{"compound": "reaction Mo(CH2CHCH2)Cp(CO)2* → Mo(CH2CHCH)Cp(CO)2* + H* on Mo(110) precovered with 1.1 (Cp) per nm²", "system": "1.75 nm² cell", "method": "RPBE//rev-vdW-DF2", "remark": "it may split as it lands", "activation barrier from the adsorbed reactant [eV]": 0.65}